Simulation summary

* Na4InO2F3 (R-3m): r2SCAN low-frequency dielectric constant 6.5
* KAl23O34 (Amm2): HSE06 low-frequency dielectric constant 9.9
* Bi1 Br1 Hg3 S3 Se1 (P6<sub>3</sub>mc, hexagonal): r²SCAN+rVV10 low-frequency dielectric constant 16.2